DFT results

With LAK on r2SCAN geometries, we obtain for InAlP2 in the P-4m2 structure with 3.12% substitution of Al by Ge (3.4×10²⁰ cm⁻³) (chemically ordered alloy, periodic neutral impurities, r2SCAN lattice of the undoped host, spin-orbit coupling neglected) (remark: not checked against measurements) a fraction of the conduction band edge state on germanium of 1.5 % and an energy of the minority-spin conduction band edge relative to the majority-spin edge of 0.008 eV.